Computed values

We ran PBEsol on RbZnSb (space group P6_3/mmc, no. 194) and found that its elastic stiffness coefficient c13 is 8.29 GPa, its elastic stiffness coefficient c33 is 34.66 GPa, its elastic stiffness coefficient c44 is 12.36 GPa, its Poisson's ratio νH in the Hill approximation is 0.222, its speed of sound (longitudinal, polycrystalline) is 3.411 km s⁻¹ and its vt (polycrystal) is 2.040 km s⁻¹.
When Cu3VS3Te (space group R3m) is calculated with LDA+U, the elastic stiffness coefficient c13 is 33.78 GPa, the elastic stiffness coefficient c33 is 72.82 GPa, the elastic stiffness coefficient c44 is 32.60 GPa, the Poisson's ratio νH in the Hill approximation is 0.262, the speed of sound (longitudinal, polycrystalline) is 4.106 km s⁻¹ and the vt (polycrystal) is 2.331 km s⁻¹.
We ran vdW-DF2 on SrSn2N2 (space group R-3m, no. 166) and found that its elastic stiffness coefficient c13 is 12.29 GPa, its elastic stiffness coefficient c33 is 22.28 GPa, its elastic stiffness coefficient c44 is 6.11 GPa and its Poisson's ratio νH in the Hill approximation is 0.295.
When Hf2AlC (space group R-3m, no. 166) is calculated with PBEsol, the elastic stiffness coefficient c13 is 71.51 GPa, the elastic stiffness coefficient c33 is 247.3 GPa, the elastic stiffness coefficient c44 is 86.48 GPa, the polarization-averaged intraband plasma energy is 4.131 eV, the ab-plane unscreened plasma frequency is 4.806 eV and the bulk resistivity × MFP, directional mean is 18.45 10⁻¹⁶ Ω m².